rev-vdW-DF2 on r2SCAN+rVV10 geometries gives a single nitrogen atom on a pristine suspended single-layer 1H-MoS<sub>2</sub> membrane (at the saddle point for passage through the sheet) (remark: bonds of the sheet break open) a total magnetic moment of 1 μ_B.

HSE06 gives Al on Ga's site with added F near the interface of amorphous SiO<sub>2</sub> on amorphous InGaZnO<sub>4</sub> (model 2) (6.4 Å into the a-InGaZnO<sub>4</sub> from interface 1) (remark: one site in one model; its depth differs with its charge) a net magnetic moment (spin only) in charge state +1 of 0.00 μ_B.